First-principles data

zinc blende InP, Mg at an interstitial site, charge +2 by DFT-HSE06 → Mg–P interatomic distance (4 closest P neighbours) 2.54 Å, harmonic magnesium–phosphorus stretch constant for the 4 closest phosphorus atoms 3.1 eV/Å², Mg–In interatomic distance (6 closest In neighbours) 3.11 Å, harmonic magnesium–indium stretch constant for the 6 closest indium atoms 1.9 eV/Å²
zinc-blende GaP [F-43m], interstitial Mg, charge +2 by DFT-PBEsol → Mg–P interatomic distance (4 closest P neighbours) 2.44 Å, harmonic magnesium–phosphorus stretch constant for the 4 closest phosphorus atoms 5.0 eV/Å², Mg–Ga interatomic distance (6 closest Ga neighbours) 2.86 Å, harmonic magnesium–gallium stretch constant for the 6 closest gallium atoms 2.2 eV/Å²